Calculated properties

compound, space group, system, theory, remark, result, experimental value
VTiC, "I-42d, no. 122", cobalt interstitial defect, DFT (PBEsol), -, binding energy of one added Co atom -0.83 eV; volume that one added Co atom takes up 6.8 Å³; change of the cell's net moment with one Co atom added 0.00 μB, -
(3 1 -1) Ti2Sc2N3 surface, "C2/m, no. 12", -, DFT (r2SCAN), -, adsorption energy of whole H2O in r2SCAN -0.69 eV, -
LaSc11Al12N24, Pm, -, hybrid DFT (HSE06), -, volume 12.4 Å³/atom, -
La3Zn3Ga2, Cmcm, -, "r2SCAN+rVV10, with faces that a learned potential relaxed and DFT didn't", -, "formation energy of a 5 nm particle, from slabs that a learned potential relaxed and DFT didn't -0.323 eV per atom", -
Sr2CuTeO6, I4/m, (101) surface, DFT (r2SCAN), -, ionization potential 5.17 eV, -
ZrBi2O5, "Pnma, no. 62", -, DFT (r2SCAN), -, formation energy -2.15 eV/atom, -
Ir2NiTi, "P4/mmm, no. 123", neutral titanium monovacancy, r2SCAN with the RPA's correction, -, energy of a vacancy of Ti with the RPA's correction 4.79 eV, -
defect chalcopyrite Ga2CdSe4, -, -, DFT (r2SCAN), -, density 5.16 g/cm³; energy above competing phases -19 meV/atom; cohesive energy 3.16 eV/atom, density = 5.32 g/cm³ (defect chalcopyrite)
NiNbTe5, "Cmcm, no. 63", -, r2SCAN+rVV10, -, "barrier to sliding 3.87 meV/Å²; barrier to sliding, at the harder gap if there are two 3.87 meV/Å²", -
Mg2TeS, I-42d, (101) surface, DFT (r2SCAN), -, surface energy 0.61 J/m2, -
Ti3NiZnMgO9, "P3, no. 143", neutral titanium monovacancy, r2SCAN+U, -, change of the net moment by a vacancy 0.00 μB, -
Pb2TeS, R-3m, -, r2SCAN+rVV10, -, density 7.95 g/cm³; energy above competing phases 23 meV/atom; cohesive energy 3.50 eV/atom, -
CsNdS2, R-3m, -, hybrid DFT (HSE06), 4f levels left out, theoretical band gap 3.00 eV, -
SnInRh3Se2, "R-3m, no. 166", -, r2SCAN+rVV10, -, density 8.98 g/cm³; energy above competing phases 34 meV/atom; cohesive energy 4.64 eV/atom; states at Fermi level 0.20 per eV per atom, -
PbNi7Ge12O32, Cm, -, r2SCAN+U, the magnetic order is undecided, magnetic moment 0.04 μB/atom, -
Pd6Si, "Cmcm, no. 63", -, DFT (r2SCAN), -, formation energy -0.31 eV/atom, -